1. intermetallic LuMn₄Al₈ (I4/mmm): r2SCAN PDOS(EF) of lutetium 5d orbitals per eV per atom of Lu 0.27, PDOS(EF) of lutetium 4f orbitals per eV per atom of Lu 0.002, PDOS(EF) of manganese 3d orbitals per eV per atom of Mn 0.48, PDOS(EF) of aluminum 3p orbitals per eV per atom of Al 0.11
2. Y2Rh4IrB4 (Fmmm): r2SCAN PDOS(EF) of yttrium 4d orbitals per eV per atom of Y 0.62, PDOS(EF) of rhodium 4d orbitals per eV per atom of Rh 0.20, PDOS(EF) of iridium 5d orbitals per eV per atom of Ir 0.31, PDOS(EF) of boron 2p orbitals per eV per atom of B 0.14